r2SCAN+rVV10 predicts that the clean Cu(111) surface after uptake of 1.5 H atoms/nm² (surface area of 0.66 nm² per cell) (remark: from a provisional projection) has an average ICOHP between an added H atom in an fcc hollow and its 3 bonded Cu neighbors of -1.29 eV and an average order of the H–Cu bonds as given by ICOBI for added hydrogen occupying an fcc hollow and attached to 3 Cu of 0.17.